O vacancy with 2 added H atoms near the amorphous Al2O3/bixbyite In2O3(001) interface, 1.2 Å into the a-Al2O3 from interface 1; DFT-r2SCAN (remark: one site in one model; shallow levels aren't counted; the passivant doesn't stay bonded at the defect; includes a wider rearrangement of the stack; its depth differs with its charge); stable charge across the gap of bixbyite In2O3: 4 e